Computed values

* RuOs3 in Imm2: PW91 theoretical band gap 0.0 eV
* magnesium manganese telluride (MgMn2Te3) in P-3m1, Bi substituting for Mn (Bi_Mn) (next to 1 Mg, 1 Mn and 6 Te), 1/12 substitution: DFT-PBE lattice constant a 4.196 Å, lattice constant c 20.12 Å, mean distance from the doped site to its 8 nearest neighbours 3.194 Å, change in volume per atom 2.316 %